DFT results

| Crystal | Symmetry | Case | Theory | Remark | Surface energy per unit area [J m⁻²] | experiment |
|---|---|---|---|---|---|---|
| W$_{3}$GeSi$_{5}$(010) slab | Fmm2, orthorhombic | film 6.8 angstroms in thickness | DFT (PBEsol) | - | 2.57 | - |
| Fe$_{2}$PtNi(110) slab | Pmmm, orthorhombic | film 8.5 angstroms in thickness | DFT (LDA) | doubtful: it includes the strain energy of another functional's geometry | 2.71 | - |
| alpha-SnS | Pnma | (010) surface, 4.0 Å film | PET-OMAD-S (machine-learned potential) | - | 0.32 | - |
| 3R-CaSi$_{2}$(11$\bar{2}$0) slab | R$\bar{3}$m, rhombohedral | film 3.8 angstroms in thickness | DFT (PBEsol) | - | 1.02 | - |
| orthorhombic PtSi | Pnma | (010) surface, 7.3 Å film | MACE-MPA-0 (machine-learned potential) | - | 1.46 | - |
| HfTiN$_{2}$(110) slab | P4/mmm, tetragonal | film 6.6 angstroms in thickness | DFT (LDA) | doubtful: it includes the strain energy of another functional's geometry | 1.85 | - |
| HfTi$_{2}$(100) slab | C2/m, monoclinic | film 10.6 angstroms in thickness | r2SCAN+D3(BJ)-ATM+SOC | doubtful: it includes the strain energy of another functional's geometry | 2.49 | - |
| stishovite (SiO$_{2}$) | - | (001) slab, film 5.3 angstroms in thickness | non-SCC DFTB (tight binding) | - | 0.40 | SiO2 (phase not stated): mean surface energy = 0.287 J/m² (surface free energy in vacuo) |
| ScInGa$_{2}$O$_{6}$(10$\bar{1}$0) slab | P$\bar{3}$m1, trigonal | film 5.7 angstroms in thickness | SevenNet-0 (machine-learned potential) | - | 0.73 | - |
| Ga2PSb | Pmn21 | (100) surface, 6.2 Å film | MACE-MPA-0+D3(BJ) (machine-learned potential) | - | 0.64 | - |
| Ti$_{2}$CN(10$\bar{1}$0) slab | R$\bar{3}$m, rhombohedral | film 4.3 angstroms in thickness | PET-OMat-S (machine-learned potential) | - | 3.10 | - |
| CdHgSTe(11$\bar{2}$0) slab | P3m1, trigonal | film 4.3 angstroms in thickness | DFT (PBE) | doubtful: it includes the strain energy of another functional's geometry | 0.06 | - |
| NiAs-type MoN(10$\bar{1}$0) slab | P6$_{3}$/mmc, hexagonal | film 5.0 angstroms in thickness | DFT (PBEsol) | - | 1.08 | - |
| Cd5SeTe4 | R3m | (11-20) surface, 6.8 Å film | PET-OMat-S+D3(BJ) (machine-learned potential) | - | 0.38 | - |
| TiNbO$_{4}$(100) slab | Cmmm, orthorhombic | film 6.6 angstroms in thickness | MACE-MPA-0 (machine-learned potential) | - | 0.51 | - |
| Ga$_{2}$AlNAs$_{2}$(100) slab | I$\bar{4}$m2, tetragonal | film 7.5 angstroms in thickness | DFT (LDA) | doubtful: it includes the strain energy of another functional's geometry | 0.83 | - |
| WN | P63mc | (10-10) surface, 7.5 Å film | optB88-vdW | doubtful: it includes the strain energy of another functional's geometry | 1.57 | - |
| Ti$_{3}$Cr$_{2}$N$_{5}$(100) slab | C2/m, monoclinic | film 4.2 angstroms in thickness | DFT (PBEsol) | - | 2.55 | - |
| rock-salt SnSe(110) slab | Fm$\bar{3}$m, cubic | film 6.3 angstroms in thickness | PET-OMAD-S (machine-learned potential) | - | 0.58 | - |
| RbC2N3 | Pbcm | (010) surface, 9.8 Å film | DFT (PBEsol) | - | 0.09 | - |
| PtSeTe(10$\bar{1}$0) slab | P$\bar{3}$m1, trigonal | film 13.6 angstroms in thickness | DFT (r2SCAN) | doubtful: it includes the strain energy of another functional's geometry | 0.61 | - |
| ThNi2P2 | P4/nmm | (100) surface, 4.1 Å film | DFT (r2SCAN) | - | 1.16 | - |
| beta-tin-type InSb(100) slab | - | film 17.4 angstroms in thickness | MACE-MPA-0 (machine-learned potential) | - | 0.27 | - |
| RuGe(110) slab | Pm$\bar{3}$m, cubic | film 17.0 angstroms in thickness | DFT (LDA) | - | 1.63 | - |
| CsCl-type RbI(110) slab | Pm$\bar{3}$m, cubic | film 18.5 angstroms in thickness | PBEsol+D3 | - | 0.28 | - |
| Cd$_{3}$SeTe$_{2}$(11$\bar{2}$0) slab | P3m1, trigonal | film 6.7 angstroms in thickness | PET-OMAD-S (machine-learned potential) | - | 0.28 | - |
| hexagonal Li$_{3}$Sb(0001) slab | - | film 12.5 angstroms in thickness | RPBE+D3 | - | 0.56 | - |
| CdZn$_{3}$S$_{2}$Se$_{2}$(11$\bar{2}$0) slab | P3m1, trigonal | film 10.0 angstroms in thickness | Stillinger-Weber (force field) | - | 0.93 | - |
| m-Li$_{2}$ZrO$_{3}$(010) slab | - | film 13.6 angstroms in thickness | MACE-MPA-0 (machine-learned potential) | - | 2.08 | - |
| L10 MnGa(110) slab | P4/mmm, tetragonal | film 7.7 angstroms in thickness | DFT (PBE) | - | 1.41 | - |
| GeSi$_{2}$C$_{2}$Sn(11$\bar{2}$0) slab | P3m1, trigonal | film 5.2 angstroms in thickness | PET-OMAD-S (machine-learned potential) | - | 1.13 | - |
| WSn2 | P6222 | (0001) surface, 7.5 Å film | DFT (PBEsol) | doubtful: it includes the strain energy of another functional's geometry | 1.24 | - |